* RbKCaH4 (I4mm): r2SCAN mean atomic volume 20.4 Å^3/atom